Hf3TeS5 [P31m] was studied in PET-OMAD-S+D3(BJ) (machine-learned potential), where its cell volume per atom equals 21.8 Å3/atom.